1. AgCu5 (space group P-62m): DFT (r2SCAN) ρ 9.436 g/cm3, avg. NN distance r_NN 2.559 Å, unit-cell edge length a 4.523 Å, cell length c 4.228 Å, ⟨d⟩ from the Ag site to its 12 NNs 2.632 Å
2. fluorite-type GeO2: hybrid DFT (HSE06) ρ 6.587 g/cm3, avg. NN distance r_NN 2.046 Å, unit-cell edge length a 4.725 Å, shortest interatomic distance involving Ge 2.046 Å; vs expt.: GeO2 (phase not stated): density = 4.228 g/cm³ (298 K)
3. Zr3Ni4 (space group I4/mmm, tetragonal): DFT (r2SCAN) ρ 7.776 g/cm3, avg. NN distance r_NN 2.643 Å, unit-cell edge length a 3.280 Å, cell length c 20.19 Å, d_avg (Zr site to first-shell neighbours) 2.939 Å
4. Eu2Pt6Si (space group C2/m, monoclinic): DFT (PBEsol) ρ 15.63 g/cm3, avg. NN distance r_NN 2.552 Å, unit-cell edge length a 9.648 Å, lattice parameter b 5.593 Å, cell length c 6.109 Å, interaxial angle β in the conventional cell 104.4 degrees